{"compound": "ZrVO4F", "space_group": "C2/m", "method": "r2SCAN", "average volume per atom [Å³/atom]": 13}